Calculated properties

Within DFT (r2SCAN), an O atom (bonded to 1 In and 2 Zn; 2.98 Å from the defect) at interstitial H (charge +1; as a hydroxyl; nearest metals Ga at 2.4 Å, In at 2.6 Å, Zn at 2.7 Å, Zn at 2.7 Å and Ga at 2.9 Å) in amorphous InGaZnO4 quenched at 3 K/ps (remark: such values missed their lab check; a learned potential made the glass; the sign means little, as η is near 1) is found to have a ¹⁷O quadrupole coupling constant (C_Q) of -4.97 MHz and an EFG tensor asymmetry of 0.98.

Within r2SCAN+rVV10, one Al atom on free-standing graphene with a six-atom hole (one ring) whose 6 rim atoms are replaced by N (remark: not checked against measurements; the atom falls into the opening, which then holds it; leaving the opening costs more) is found to have a penetration barrier through the sheet from the landing site of 0.00 eV.

The reaction AsH3(g) → AsH2* + H* (dissociative adsorption; AsH2 goes to the Si atom and H to the Ge atom) at the two atoms of one dimer (bare Si and bare Ge) on clean Si(001)-2×1 (2.36 nm² cell) was studied in transition-state theory on HSE06-D3(BJ)//r2SCAN+rVV10 (remark: r2SCAN+rVV10 missed its lab check on barriers), where its log10 k (s⁻¹) for barrier crossing from the adsorbed state, 1000 °C equals 9.7.

Within ωB97M-V//r2SCAN+rVV10, the reaction Mo(CO)6 → Mo(CO)5* + CO at a full inhibitor layer of 2,2,6,6-tetramethyl-3,5-heptanedione (enol) (bound by Hthd + OH* → C11H19O2* + H2O; 1.4 per nm²) on amorphous SiO2 with 4.1 OH per nm² (1.45 nm² cell) (remark: not checked against measurements; one patch of a glass that a learned potential made; the reference layer relaxed to a lower form; the slab has a lower form) is found to have a reaction energy with the products still adsorbed, referenced to the separated reactants of 0.40 eV.

Within r2SCAN-D4//ωB97X-D3(BJ), the gas-phase dissociative ionization e⁻ + Al(EtCp)Me → Al(EtCp) + CH3⁺ + 2 e⁻ (remark: not checked against measurements) is found to have a 0 K thermochemical threshold energy of 11.30 eV.

Within ωB97M-V with measured sublimation enthalpies and rev-vdW-DF2's formation energy of the solid, the reaction Ni(CH2CHCH2)Cp(g) + 13/5 Al(C2H5)3(g) → NiAl(s) + 8/5 Al(C2H5)2Cp(g) + 23/5 C2H4(g) + 33/10 H2(g) (remark: this method missed its lab check) is found to have a change in enthalpy on reaction, ΔH, at 298 K of 1.01 eV.

Within r2SCAN with semicore states, an O atom (bonded to 4 In at 2.11 to 2.36 Å) in amorphous In-Ga-Zn oxide (In:Ga:Zn = 3:1:2) (defect-free, quenched sample 6) (remark: such values missed their lab check; a learned potential made the glass) is found to have a ¹⁷O quadrupole coupling constant (C_Q) of 1.45 MHz.

Within harmonic transition-state theory on RPBE//rev-vdW-DF2, CHOH(ads) → COH(ads) + H(ads) on hexagonal MoSi2(10-11) (Si termination) (remark: the barrier may be too low, as DFT didn't follow the whole path) is found to have a log10 of the forward rate constant in s⁻¹ at 200 °C of 4.2, a log10 of the forward rate constant in s⁻¹ at 300 °C of 5.8, a log10 of the forward rate constant in s⁻¹ at 400 °C of 6.9 and a 300 °C reverse rate constant per site at unit coverages, log10(k/s⁻¹) of 7.6.

gaseous SiH2(NMe2) (name: (dimethylamido)dihydridosilicon) was studied in binary-encounter-Bethe (BEB) theory on Hartree-Fock orbitals with an ωB97M-V threshold (remark: not checked against measurements), where its Maxwellian electron-impact ionization rate coefficient at Te = 2 eV equals 6.9e-16 m³/s, its Maxwellian electron-impact ionization rate coefficient at Te = 3 eV equals 3.7e-15 m³/s, its Maxwellian electron-impact ionization rate coefficient at Te = 5 eV equals 1.9e-14 m³/s and its Maxwellian electron-impact ionization rate coefficient at Te = 10 eV equals 8.7e-14 m³/s.

Within DFT (r2SCAN), an O atom (bonded to 4 In; 3.29 Å from the defect) at an O vacancy (charge 0; the missing O was bonded to 3 In; nearest metals In at 1.5 Å, In at 1.9 Å, In at 2.6 Å, In at 3.0 Å and In at 3.5 Å) in amorphous indium gallium zinc oxide with an atomic ratio of In:Ga:Zn = 10:1:1 (remark: such values missed their lab check; a learned potential made the glass) is found to have a ¹⁷O quadrupole coupling constant (C_Q) of -1.85 MHz and an EFG tensor asymmetry of 0.79.

gaseous AlMeF2 (name: difluoro(methyl)aluminium) was studied in ωB97M-V//ωB97X-D3(BJ), where its contribution of aluminum 3p atomic orbitals to the molecular orbital holding the excess electron in the relaxed anion equals 36 %, its contribution of aluminum 3s atomic orbitals to the molecular orbital holding the excess electron in the relaxed anion equals 30 %, its contribution of fluorine 2p atomic orbitals to the molecular orbital holding the excess electron in the relaxed anion equals 6 %, its contribution of carbon 2p atomic orbitals to the molecular orbital holding the excess electron in the relaxed anion equals 5 %, its portion of the geometry-optimised anion's extra-electron orbital falling outside the shells occupied in the free atoms equals 17 % and its RMS radius of the excess-electron orbital in the relaxed anion equals 2.2 angstrom.

Zr(Mg) in ordered Mg0.125Zn0.875Se in F-43m (ordered alloy, under the most favorable growth conditions for the defect, Δμ_Zr = -1.49 eV and Δμ_Mg = -1.28 eV relative to the elemental phases) was studied in r2SCAN with HSE06 band edges (remark: not checked against measurements), where its formation energy at the VBM for charge state +2 equals -1.36 eV, its formation energy at the VBM for charge state +1 equals 0.14 eV, its formation energy at the VBM for charge state 0 equals 2.46 eV and its energy of defect formation with the Fermi level at the gap centre equals 1.14 eV.

GaAs in F-43m (in tension along [110], other stresses relaxed) was studied in DFT (r2SCAN), where its shortest interatomic distance d(Ga–As) at the highest stress for pairs that were neighbours before straining equals 2.44 angstrom and its d_max(Ga–As) at peak stress over pairs that are neighbors at zero strain equals 2.73 angstrom.

The reaction O-H* + Ru(EtCp)2 → O-Ru(EtCp)* + EtCpH (Ru(EtCp)2 = bis(ethylcyclopentadienyl)ruthenium) at a full inhibitor layer of trimethoxy(propyl)silane (bound by Si(nPr)(OMe)3 + H* → SiC5H13O2* + CH4O; 2.5 per nm²) on amorphous HfO2 with 6.7 OH/nm² (A = 1.19 nm², P = 10 Pa) was studied in transition-state theory on ωB97M-V//r2SCAN+rVV10 (remark: not checked against measurements; from a constrained structure, not a true saddle; one patch of a glass that a learned potential made; the final products' energy is unknown; with estimated vibrations), where its log10 of the net rate per site in s⁻¹ at 150 °C, ignoring competing reactions equals -48.7, its log10 of the net rate per site in s⁻¹ at 250 °C, ignoring competing reactions equals -39.7 and its log10 of the net rate per site in s⁻¹ at 350 °C, ignoring competing reactions equals -33.6.

Within DD-PBE0, N on O's site in amorphous In-Ga-Zn oxide (In:Ga:Zn = 1:2:1) (at an O site originally bonded to Ga at 1.84 Å, Ga at 1.87 Å, Zn at 2.33 Å, Fermi level at the conduction band minimum, against ½N2 and ½O2) (remark: a learned potential made the glass; not checked against measurements, and a related check on crystals missed; a single hole may be bound too weakly; one site in one model) is found to have an E^f (q = 0) of 4.44 eV.

The etch step *TiF + HF(g) → *TiF-F + H (on 1 O) (HF splitting its H-F bond; once the site has reacted with 1 HF) on clean (101) surface of anatase TiO2 (surface area of 1.16 nm² per cell) was studied in transition-state theory on HSE06-D3(BJ)//r2SCAN+rVV10 (remark: not checked against measurements), where its log10 of the rate per vacant site in s⁻¹ for barrier crossing from the gas phase, 1 Torr and 250 °C equals -2.1, its log10 of the rate per vacant site in s⁻¹ for barrier crossing from the gas phase, 1 Torr and 600 °C equals -0.2, its log10 k (k in s⁻¹) at 25 °C, starting from the adsorbed state equals -6.1, its log10 k (k in s⁻¹) at 250 °C, starting from the adsorbed state equals 2.1 and its log10 k (k in s⁻¹) at 600 °C, starting from the adsorbed state equals 6.5.

The reaction Si-O + HCl → Si-Cl + H-O of one molecule with one Si-O bond in organosilicate glass (SiCOH) with CH3/Si = 2/3 (Si27C18O45H54 model) (TS structure for a 1.62 Å scissile bond chosen as representative, where the attacked silicon has 4 O ligands and the leaving oxygen binds 2 Si at 145° to the bond) was studied in r2SCAN+rVV10 (remark: the glass is a bond-switching model), where its QTAIM charge of the attacked Si center equals 3.20 e, its Bader charge q(O) of the leaving atom equals -1.52 e, its net Bader charge on the reacting molecule's Cl equals -0.75 e and its QTAIM charge of the transferred H atom equals 0.67 e.

Within r2SCAN on r2SCAN+rVV10 geometries, intact adsorbed H2O2 on clean, distorted cubic TaN(100) surface (adsorbate coverage of 0.65 per nm²) (remark: the thin slab distorts; the surface is metastable, as it has a lower form; at best metastable, as a reacted form is lower) is found to have a work function of the adsorbate-covered surface of 3.37 eV.

Within rev-vdW-DF2//r2SCAN+rVV10, AlMe2Cl adsorbed on Ge(111) with one Cl on each top Ge atom (associative (non-dissociative) adsorption at 0.80 nm⁻²) (remark: not checked against measurements) is found to have an E_ads (vs. ½ [AlMe2Cl]2) of 0.30 eV.

monoclinic (P21/c) Hf0.5Zr0.5O2 with Al on 6.25% and Ge on 3.12% of cation sites and compensating vacancies on 1.56% of O sites (relaxed lattice parameters and positions (zero stress), one Zr15Hf14Al2GeO63 SQS, no configurational averaging) was studied in DFT (LDA) (remark: not checked against measurements), where its pseudocubic lattice parameter, shortest axis equals 5.039 angstrom, its pseudocubic lattice parameter bpc, with apc ≤ bpc ≤ cpc equals 5.105 angstrom and its longest edge of the pseudocubic cell equals 5.244 angstrom.

Within scalar-relativistic ωB97M-V, an isolated He⁰–Mn⁰ atom pair (classical trajectories on the repulsive branch of the lowest potential curve found, at the stated c.m. energy) (remark: not checked against measurements) is found to have a momentum transfer cross-section σmt at a collision energy of 100 eV of 1.19 Å², a momentum transfer cross-section σmt at a collision energy of 300 eV of 0.563 Å², a momentum transfer cross-section σmt at a collision energy of 1000 eV of 0.221 Å² and a momentum transfer cross-section σmt at a collision energy of 3000 eV of 0.0742 Å².

Within PBEsol ΔSCF on r2SCAN+rVV10 geometries, an Al atom (in CH3Al; bonded to C, and to O and 2 Ru of the surface) of reacted AlHMe2 (split into CH4Al (on O and Ru) and CH3 (on Ru)) on Ru(0001) surface with a 1/4 ML p(2×2) oxygen adlayer in hcp hollow sites (adsorbate coverage of 0.99 per nm²) (remark: its lab check passed, but had no case like this; its calibration, in a metal, may not carry over; other products may be lower) is found to have an Al 2p3/2 core-level binding energy relative to EF (calibrated against one experimental peak) of 73.05 eV.

Within ωB97M-V//ωB97X-D3(BJ), gaseous Ge(OMe)2 (name: dimethoxogermanium) is found to have a ΔE for cation relaxation from the neutral equilibrium structure to a rearranged structure of -0.79 eV.

Within r2SCAN+rVV10, the reaction Al(acac)3* → Al(acac)3(g) at the added Al atom (originally bonded to 5 F) on α-AlF3(01-12) with one extra AlF3 formula unit (surface area of 1.92 nm² per cell) (remark: not checked against measurements; a state may be metastable; crowded by its periodic images) is found to have an E_des of the etch product of 3.86 eV.